Within r2SCAN with HSE06 band edges, interstitial B in Tl3BS3 in P21/m (remark: further charges may be stable) is found to have a zero-phonon line for hole capture in charge state +2 of 0.88 eV, a reorganization energy for hole capture by the q = +2 defect of 0.63 eV, an avg. phonon energy (h⁺ capture at q = +2) of 39 meV and a classical hole capture barrier (q = +2) of 0.03 eV. Within DFT-r2SCAN, Hf₄Co₃Ir in R3̄m is found to have an electric field gradient V_zz at Ir of -2.10 ×10²¹ V/m², a η_Q(Ir) of 0.00, a magnitude of C_Q(Ir) of 41.4 MHz and a maximum iridium nuclear quadrupole resonance (NQR) frequency of 20.7 MHz. VCr₃ in Cmcm was studied in DFT-r2SCAN (remark: may be wrong, to judge by measurements), where its magnetic Curie temperature equals 2600 K, its MFA critical temperature T_c equals 3660 K, its paramagnetic Curie temperature θ_p equals -6170 K, its total magnon bandwidth W_mag equals 850 meV, its spin-wave stiffness coefficient equals 11200 meV Å² and its magnetic exchange stiffness (A_ex) equals 49 pJ/m. ZrTiSe₃ in C2/m was studied in DFT-r2SCAN, where its paramagnetic Curie temperature θ_p equals -126 K and its maximum magnon propagation speed equals 68 km s⁻¹.